First-principles data

According to r²SCAN+rVV10, a film of Bi (0001) on RuGa₂ (001) has a shortest distance across the interface of 2.69 angstrom and an interface dipole of -0.145 eV.

According to r²SCAN+rVV10 with HSE06 band edges, a CoB (001)/Cu₂ZnSiS₄ (010) Schottky contact (remark: this method failed a lab check: a barrier's change between two metals on one substrate) has an n-type Schottky barrier height of 1.42 eV and a p-type Schottky barrier height of 1.28 eV.